Calculated properties

Q: What does PET-MAD-S 1.6 (machine-learned potential) give for ZrTi₂Nb₆ in C2/m, #12?
A: The G_VRH is 18.03 GPa, the polycrystalline Young's modulus (Hill) is 51.40 GPa, the Poisson's ratio (Hill) is 0.425, the aggregate compressional wave velocity VP is 4.312 km/s, the transverse acoustic velocity vT in polycrystalline form is 1.556 km/s and the elastic Debye temperature θD is 199.2 K.

Task: estimate the PET-MAD-S 1.6 (machine-learned potential) result for Ga₃Al₃P₂As₄ in Pmm2, #25.
Answer: G_VRH 42.58 GPa, polycrystalline Young's modulus (Hill) 106.2 GPa, Poisson's ratio (Hill) 0.247 and HV (empirical estimate) 6.429 GPa

Q: What does WC give for a neutral O interstitial in Ca2Au3Ga4Al in P-4m2 (30-atom cell, from the pure elements) (remark: doubtful: it includes the strain energy of another functional's geometry)?
A: The E_f is -3.3 eV.

Task: estimate the PBEsol result for a neutral titanium-site vacancy (site 4 of 5) in Ti₅NbC₃N₃ in P3m1, #156 (48-atom cell).
Answer: DOS within ~0.4 eV of EF 0.307 states/eV per atom